Calculated properties

At the PBEsol on HSE06 geometries level, an O monovacancy adjacent to substitutional C on the O site (VO–CO) in bixbyite indium sesquioxide (charge +1, spin 1/2, about C1 symmetry, nucleus: In with 1 C at 2.11 Å and 4 O at 2.11 to 2.26 Å, 2.11 Å from the atom with the most spin) (remark: this charge is never the stable one; the isotropic part lacks core polarization) shows a Fermi contact hyperfine parameter a of ¹¹⁵In of -292 MHz and an anisotropic ¹¹⁵In hyperfine interaction constant b (A∥ = a + 2b) of 3.64 MHz.